Calculated properties

According to r2SCAN, a zinc-for-gallium substitution (ZnGa) in luzonite-type As4Ga3In (1 in 12) (remark: doubtful) has a substitution energy of 0.64 eV.